Simulation summary

According to PBEsol, the Ni<sub>Zr</sub> defect in c-trizirconium tetranitride (1 out of 12) has a lattice constant a of 6.694 Å, a mean distance from the doped site to its 8 nearest neighbours of 2.330 Å and a change in volume per atom of -0.399 %.
According to r²SCAN, the S<sub>O</sub> defect (site 1 of 2) in rhombohedral CaNi<sub>4</sub>O<sub>8</sub> (space group R-3m) (1 out of 16) has a lattice constant a of 5.722 Å, a lattice constant c of 16.54 Å, a mean distance from the doped site to its 3 nearest neighbours of 2.191 Å and a change in volume per atom of 1.367 %.
At the r²SCAN level, the Ca<sub>Ba</sub> defect (site 1 of 2) in rhombohedral Ba<sub>4</sub>La<sub>3</sub>Te<sub>8</sub>Y (space group R-3m) (1 out of 8) shows a lattice constant a of 9.343 Å, a lattice constant c of 23.57 Å, a mean distance from the doped site to its 6 nearest neighbours of 3.363 Å and a change in volume per atom of -1.309 %.
According to HSE06, the Ga<sub>B</sub> defect (site 2 of 2) in orthorhombic Al<sub>2</sub>B<sub>3</sub>N<sub>5</sub> (space group Imm2) (with 6.67% gallium) has a lattice constant a of 2.775 Å, a lattice constant b of 13.86 Å, a lattice constant c of 4.005 Å, a mean distance from the doped site to its 4 nearest neighbours of 1.881 Å and a change in volume per atom of 2.794 %.
At the r²SCAN level, monoclinic Cd<sub>6</sub>SSe<sub>2</sub>Te<sub>3</sub> (space group Cm) shows a lattice constant a of 16.49 Å, a lattice constant b of 4.461 Å and a lattice constant c of 10.60 Å.
According to r²SCAN, MgCdZn2Te4 (space group I-4) has a lattice constant a of 6.336 Å and a lattice constant c of 12.52 Å.
According to r²SCAN, the Ag<sub>Mg</sub> defect (site 2 of 5) in tetragonal InMg<sub>14</sub>Sn (space group P4/mmm) (1 out of 28) has a lattice constant a of 6.299 Å, a lattice constant c of 8.940 Å, a mean distance from the doped site to its 12 nearest neighbours of 3.104 Å and a change in volume per atom of -1.640 %.
At the r²SCAN level, monoclinic Au<sub>2</sub>Cu<sub>4</sub>Pt<sub>3</sub> (space group C2/m) shows a lattice constant a of 8.297 Å, a lattice constant b of 3.928 Å and a lattice constant c of 8.081 Å.
At the HSE06 level, the N<sub>S</sub> defect in orthorhombic Cu<sub>2</sub>Rb<sub>2</sub>STe (space group Amm2) (1 out of 6) shows a lattice constant a of 5.219 Å, a lattice constant b of 5.305 Å, a lattice constant c of 15.21 Å, a mean distance from the doped site to its 2 nearest neighbours of 1.834 Å and a change in volume per atom of -1.150 %.
At the r²SCAN level, Cu3AsTe4 (space group I-42m) shows a lattice constant a of 5.983 Å and a lattice constant c of 11.85 Å.
According to r²SCAN, tetragonal BaCu<sub>2</sub>F<sub>2</sub>S<sub>2</sub>Sr (space group P4mm) has a lattice constant a of 4.012 Å and a lattice constant c of 8.880 Å.
At the HSE06 level, tetragonal Al<sub>5</sub>As<sub>4</sub>Bi (space group I-4) shows a lattice constant a of 9.168 Å, a lattice constant c of 5.805 Å, a density of 4.380 g/cm³, a mean distance to the nearest neighbour of 2.486 Å and a mean distance from Bi to its 4 nearest neighbours of 2.688 Å.
At the r²SCAN level, tetragonal BaCu<sub>2</sub>P<sub>2</sub> (space group P4/nmm) shows a lattice constant a of 4.291 Å and a lattice constant c of 9.909 Å.
At the r²SCAN+rVV10 level, 1T-tantalum disulphide shows a lattice constant a of 3.366 Å and a lattice constant c of 5.948 Å. As measured, it has a = 3.35, c = 5.9 Å (1T).
At the r²SCAN level, the Rh<sub>Ir</sub> defect in cubic CrIr<sub>3</sub> (space group Pm-3m) (1 out of 24) shows a lattice constant a of 3.805 Å, a mean distance from the doped site to its 12 nearest neighbours of 2.691 Å and a change in volume per atom of -0.074 %.
According to r²SCAN, the Si<sub>S</sub> defect in cubic AsCu<sub>3</sub>S<sub>4</sub> (space group P-43m) (1 out of 16) has a lattice constant a of 5.275 Å, a mean distance from the doped site to its 4 nearest neighbours of 2.357 Å and a change in volume per atom of 0.816 %.
At the r²SCAN level, the Pb<sub>Ag</sub> defect in hexagonal Ag<sub>6</sub>Ba<sub>2</sub>Sr (space group P6/mmm) (with 16.7% lead) shows a lattice constant a of 8.489 Å, a lattice constant c of 4.293 Å, a mean distance from the doped site to its 3 nearest neighbours of 2.894 Å and a change in volume per atom of 4.263 %.
At the PBEsol level, tetragonal CrHfPt<sub>6</sub> (space group P4/mmm) shows a lattice constant a of 3.931 Å and a lattice constant c of 7.855 Å.
At the r²SCAN+D3(BJ) level, the Sc<sub>Ti</sub> defect (site 2 of 2) in trigonal Hf<sub>2</sub>SSe<sub>7</sub>Ti<sub>2</sub> (space group P3m1) (with 12.5% scandium) shows a lattice constant a of 3.655 Å, a lattice constant c of 24.09 Å, a mean distance from the doped site to its 6 nearest neighbours of 2.656 Å and a change in volume per atom of 0.096 %.
At the r²SCAN level, the Pd<sub>Ir</sub> defect in cubic Ir<sub>2</sub>ZnZr (space group Fm-3m) (1 out of 16) shows a lattice constant a of 6.308 Å, a mean distance from the doped site to its 8 nearest neighbours of 2.735 Å and a change in volume per atom of 0.239 %.
At the r²SCAN level, hexagonal Al<sub>5</sub>BaInSr<sub>4</sub> (space group P-6m2) shows a lattice constant a of 5.904 Å and a lattice constant c of 11.01 Å.
At the r²SCAN level, tetragonal CdZr (space group P4/nmm) shows a lattice constant a of 3.113 Å, a lattice constant c of 9.004 Å, a density of 7.748 g/cm³, a mean distance to the nearest neighbour of 3.089 Å and a shortest distance between two atoms of 3.064 Å. Experimentally, CdZr (P4/nmm) has a = 3.124, c = 8.75 Å (B11).
According to r²SCAN, the Pb<sub>Ti</sub> defect (next to 4 Nb and 8 Si) in orthorhombic NbSi<sub>4</sub>Ti<sub>2</sub>V (space group Pmmm) (with 25% lead) has a lattice constant a of 3.549 Å, a lattice constant b of 4.543 Å, a lattice constant c of 7.577 Å, a mean distance from the doped site to its 12 nearest neighbours of 2.971 Å and a change in volume per atom of 6.201 %.
At the r²SCAN level, triclinic Ge<sub>2</sub>Se<sub>3</sub>SnY<sub>6</sub> (space group P-1) shows a lattice constant a of 4.157 Å, a lattice constant b of 8.413 Å and a lattice constant c of 9.369 Å.